[PBEsol] Mn2Ti (space group Fd-3m, no. 227), neutral vacancy on the Mn sublattice (V_Mn), simulation box of 24 atoms: density of states within about 0.4 eV of the Fermi level = 1.262 states/eV per atom, net spin moment of the cell = 0.000 μB, largest spin moment on one atom = 0.000 μB
[optB88-vdW] Sn2Pt3 (space group Cmcm, no. 63), neutral vacancy on the Sn sublattice (V_Sn) (8-fold site), simulation box of 30 atoms: density of states within about 0.4 eV of the Fermi level = 0.406 states/eV per atom
[r2SCAN+rVV10] SnVS2Se2 (space group P-3m1, no. 164), Ga dopant on a vanadium site (Ga_V), 1 of 4 replaced: density of states within about 0.4 eV of the Fermi level = 0.313 states/eV per atom, spin polarisation near the Fermi level = 71.82 %, net spin moment of the cell = 2.236 μB, largest spin moment on one atom = 1.214 μB
[r2SCAN-L] Al5Cu7Zr (space group Cm, no. 8): density of states within about 0.4 eV of the Fermi level = 0.294 states/eV per atom
[LDA] SnCu2Ca2(010) (space group C2/c, no. 15), d_slab = 5.6 Å: density of states within about 0.4 eV of the Fermi level = 0.588 states/eV per atom
[PBEsol] WZrGe (space group Pnma, no. 62): density of states within about 0.4 eV of the Fermi level = 0.413 states/eV per atom
[BLYP] Zr3Hf5Ti (space group P-62m, no. 189): density of states within about 0.4 eV of the Fermi level = 1.088 states/eV per atom
[PBEsol] Mg2Si (space group P-62m, no. 189), neutral interstitial Si (Si_i), simulation box of 54 atoms: density of states within about 0.4 eV of the Fermi level = 0.186 states/eV per atom